Simulation summary

According to r2SCAN, V_N defect in the interface region of Al2O3 on GaN(0001) (N-face GaN(000-1)/Al2O3, interface no. 2, 0.9 Å on the GaN side) (remark: one site in one model; one charge is only metastable; includes a wider rearrangement of the stack; the same calculation in HSE06 missed its lab check) has an Et − Ev (+2/+1), GaN of -0.19 eV and an Et − Ev (+1/0), GaN of 3.13 eV.
At the r2SCAN level, a •N≡Ga3 dangling bond with an added F, near the interface of SiO2 on polar-face GaN (N-face GaN(000-1)/SiO2, interface no. 2, 1.1 Å on the GaN side) (remark: one site in one model; a lower structure may be missing; the passivant doesn't stay bonded at the defect; the defect moves or rebonds away from this site; the same calculation in HSE06 missed its lab check) shows an Et − Ev (-1/-2), GaN of 1.79 eV.
At the HISS level, a vacancy on the Ga site near the interface of HfO2 and GaN (0001) (6.1 Å into the GaN from interface 1 (Ga-face (0001) GaN against HfO2), site bonded to 4 N) (remark: one site in one model; a metastable level in HSE06; the defect moves or rebonds away from this site; a broken-symmetry spin state; the same calculation in HSE06 missed its lab check) shows an Et − Ev (+2/+1), GaN of 1.03 eV.
At the HISS level, a Si_Ga substituent at a Ga dangling-bond site with three N back-bonds near the Si3N4/polar-GaN interfaces (Ga-face GaN(0001)/Si3N4, interface no. 1, 0.6 Å on the GaN side) (remark: one site in one model; the same calculation in HSE06 missed its lab check) shows an Et − Ev (+2/+1), GaN of 2.05 eV and an Et − Ev (+1/0), GaN of 2.82 eV.
At the TASK level, interstitial hydrogen close to the interface between Al2SiO5 and GaN(0001) (Ga-polar (0001) GaN/Al2SiO5 interface #1, site 1.8 Å into GaN, 1-fold coordinated to N at q = +1, 1-fold to Ga at q = -1) (remark: one site in one model; a metastable level in HSE06; the H stays a proton, with its electrons on the stack's own atoms; the same calculation in HSE06 missed its lab check) shows an Et − Ev (+1/0), GaN of 2.78 eV.
According to HISS, an Al vacancy near the heterointerface of Al0.25Ga0.75N grown pseudomorphically on GaN(0001) (6.1 Å into Al0.25Ga0.75N from interface 2, the N-polarity (000-1) surface of GaN adjoining Al0.25Ga0.75N, 4 N first neighbours) (remark: one site in one model; not converged with the cell's size; the same calculation in HSE06 missed its lab check) has an Et − Ev (-2/-3), GaN of 2.51 eV.